Crystal & Space group & Method & Remark & Result \\
\hline
Ba2PtAs3 & Fmmm & r2SCAN+rVV10 & - & average atomic basin volume of barium from Bader analysis 26.7 Å^3; average atomic basin volume of platinum from Bader analysis 27.9 Å^3; average atomic basin volume of arsenic from Bader analysis 27.1 Å^3 \\
C$_{13}$H$_8$Br$_2$O & Ccc2 & r2SCAN+rVV10 & - & absolute value of the nuclear quadrupole coupling constant of bromine 552 MHz; highest-frequency Br NQR line 277 MHz \\
Ca$_3$Au$_2$Sn & P4/mmm & r²SCAN & - & density of states at the Fermi level with spin-orbit coupling 0.47 per eV per atom \\
DyV$_6$Sn$_6$ & P6/mmm & r²SCAN & metallic, and in good metals electrons carry most of the heat & bulk modulus divided by modulus of rigidity 1.46; longitudinal wave velocity 5.49 km s⁻¹; transverse acoustic velocity 3.28 km s⁻¹; Debye-averaged speed of sound 3.63 km s⁻¹; T$_D$ 410 K; minimum phonon thermal conductivity 0.96 W/m-K \\
K$_5$TlF$_6$ & C2/m & HSE & - & computed energy band gap 6.08 eV \\
Sc$_2$CoNi$_3$Si$_4$ & P$\bar{4}$m2 & r²SCAN & metallic, and in good metals electrons carry most of the heat & bulk modulus divided by modulus of rigidity 2.21; longitudinal wave velocity 6.89 km s⁻¹; transverse acoustic velocity 3.66 km s⁻¹; Debye-averaged speed of sound 4.09 km s⁻¹; T$_D$ 511 K; minimum phonon thermal conductivity 1.4 W/m-K \\
Cs3In3(PO4)4 & C2/c & r2SCAN shifted to the HSE06 gap & - & refractive index along the b axis at 589 nm 1.64; n(589 nm) at 27° from c 1.65; refractive index for 589 nm light polarised at an angle of 26° to the a-axis 1.67 \\
LaZnAsN & P6$_3$mc & r²SCAN & - & λ at the reflectance dip 490 nm; dip reflectivity R$_{dip}$ 10 % \\
MgRu$_2$Ge$_2$ & P4/mbm & r²SCAN & - & absolute value of the nuclear quadrupole coupling constant of ruthenium 19.9 MHz; highest-frequency Ru NQR line 5.49 MHz; V$_{zz}$ at the Ge nucleus -5.92 ×10²¹ V/m²; EFG asymmetry parameter η at the Ge site 0.76; absolute value of the nuclear quadrupole coupling constant of germanium 28.1 MHz; highest-frequency Ge NQR line 4.45 MHz \\
ZnInGaTe$_4$ & I$\bar{4}$ & r2SCAN+rVV10 & - & K 35.0 GPa \\
CuNi$_2$Fe$_3$(PO$_4$)$_6$ & R3 & HSE & - & largest sphere-integrated Fe moment magnitude 3.95 μ_B; largest sphere-integrated Ni moment magnitude 1.75 μ_B; largest sphere-integrated Cu moment magnitude 1.18 μ_B; largest sphere-integrated O moment magnitude 0.18 μ_B \\
Ba2SrPt4Sn3 & P-4m2 & r²SCAN & - & E$_f$ -0.84 eV atom⁻¹ \\
CsLiPbBr$_4$ & P2$_1$/m & r2SCAN+rVV10 & - & occupied Br 4p band centre relative to the VBM -1.32 eV \\
Sr$_3$Se$_2$S & P$\bar{3}$m1 & r2SCAN+rVV10 shifted to the HSE06 gap & - & direct optical absorption onset E$_{onset}$ at 1 μm⁻¹ 3.71 eV; computed energy difference ΔE (absorption onset minus band gap) 0.60 eV; direct optical absorption onset E$_{onset}$ at 10 μm⁻¹ 3.88 eV; direct optical absorption coefficient α at λ = 589 nm 0.00 per μm; theoretical maximum power conversion efficiency of a 0.5 μm thick solar cell from direct absorption 0.4 % \\
La$_2$Au$_4$InGe$_3$ & P$\bar{4}$m2 & r²SCAN & - & energy width ΔE of the hyperbolic window 0.00 eV; ⟨ε$_2$^inter⟩ (800–2500 nm) 27 \\
CaLa2Ni8Pt & R-3m & r²SCAN & - & N(E$_F$) 0.58 per eV per atom \\
GeSi2As3 & C2/m & r2SCAN+rVV10 & - & effective hole mass parallel to a 0.26 mₑ; m$_h$* along b 0.62 mₑ; hole effective mass perpendicular to the ab plane 7.5 mₑ \\
CaLaPtGe$_2$ & C2/m & r²SCAN & - & V$_{zz}$ at the Ca nucleus -1.37 ×10²¹ V/m²; EFG asymmetry parameter η at the Ca site 0.58; absolute value of the nuclear quadrupole coupling constant of calcium 1.35 MHz; highest-frequency Ca NQR line 0.280 MHz; V$_{zz}$ at the La nucleus -7.09 ×10²¹ V/m²; EFG asymmetry parameter η at the La site 0.36 \\
Y$_3$Ni$_4$Ga$_2$ & C2/m & r²SCAN & - & average atomic basin volume of yttrium from Bader analysis 16.2 Å^3; average atomic basin volume of nickel from Bader analysis 18.2 Å^3; average atomic basin volume of gallium from Bader analysis 18.8 Å^3 \\
Sr$_2$Ca$_2$Ga$_3$ & C2/m & r²SCAN & - & N(E$_F$) 0.59 per eV per atom \\
SrAg$_2$O$_4$ & I4$_1$/a & r²SCAN & - & C$_{16}$ 17.1 GPa \\
C34H28O16 & P-1 & r2SCAN + SOC & - & VB spin splitting 0.00 meV; valence-band spin-splitting coefficient α 0.00 eV Å; spin-orbit-induced spin splitting in the conduction band 0.00 meV; spin-splitting strength α in the conduction band 0.00 eV Å \\
MnHfV$_2$O$_6$ & P1 & r2SCAN+U & - & net magnetization 0.10 μB/atom \\
HfTaCr & Imma & r²SCAN & - & E$_f$ 0.06 eV atom⁻¹ \\